Fe (space group No. 229), sheared along [11̄0] on (110), cell otherwise free to relax by r²SCAN (remark: the same calculation in PBEsol missed its lab check; functionals differ widely for this metal) => ideal shear strength (first maximum of the true stress) 6.48 GPa